First-principles data

- Pb<sub>3</sub>Sn<sub>2</sub>TiO<sub>9</sub> (#6): r2SCAN meta-GGA conduction-band effective mass 0.45 m_e